Simulation summary

When Ba on Hf's site next to a vacancy of O in monoclinic HfO2 [P21/c] (charge -1, spin 1/2, on the O site with 3 Hf at a mean 2.08 Å, about C1 symmetry, nucleus: O with 4 Hf at 2.14 to 2.29 Å, 2.14 Å from the atom with the most spin) is calculated with r²SCAN on HSE06 geometries (remark: in a test radical the isotropic part was over 25% off the all-electron value), the isotropic hyperfine parameter a for ¹⁷O is -26.3 MHz and the ¹⁷O anisotropic HFCC A_aniso (A∥ = A_iso + 2A_aniso) is -2.34 MHz. When a complex of Al-site Y and Al-site Hf (Y(Al)–Hf(Al)) in alpha-Al₂O₃ (charge 0, spin 1/2, about C3 symmetry, nucleus: O with 2 Al at 1.83 to 1.85 Å, 1 Hf at 2.14 Å and 1 Y at 2.28 Å, 2.14 Å from the atom with the most spin, mean of 3 alike) is calculated with DD-PBE0 on HSE06 geometries, the isotropic hyperfine parameter a for ¹⁷O is -6.23 MHz, the ¹⁷O anisotropic HFCC A_aniso (A∥ = A_iso + 2A_aniso) is -3.98 MHz, the ¹⁷O nuclear quadrupole coupling e²Qq/h is -3.35 MHz and the local spin population from Voronoi analysis is 0.047 electrons.